Sr2GaNbO6 (space group I4/m) / GGA-PBEsol / total (electronic + ionic) dielectric constant: 31
Mg2C3 (space group Pnnm), -1.2% biaxial strain in the (001) plane / BEEF-vdW / strain energy: 2.391 meV atom⁻¹ / ⟨σ_∥⟩ (tension positive): -2.431 GPa
NaBrF2 (space group P63/mmc), -1.5% uniaxial strain along [0001] / rSCAN / average volume per atom: 18 Å3/atom
AuRhF₄ (space group Cmmm) / r2SCAN+D3(BJ)-ATM (remark: doubtful) / harmonic average of the effective mass of holes over crystal directions: 2.179 mₑ
SrMg₂PAs (space group P3m1) / DD-r2SCANH / calculated minimum direct energy gap: 3.034 eV
C₆N₆O₃ (space group P6₃/m) / HSE06+D3(BJ) / conduction-band effective mass: 2.69 mₑ
ordered Zr₀.₇₅Ti₀.₂₅S₂ (space group P1) / r²SCAN / average volume per atom: 20 Å3/atom
Ti₂CN (space group Pmmn) / HISS / calculated E_g: 0.0 eV